DFT results

compound & space group & functional & density of states N(E) averaged over approximately E$_F$ ± 0.4 eV [states/eV per atom] \\
\hline
Ta$_2$WMo$_2$ intermetallic & Fmm2 & HSE06 & 0.521 \\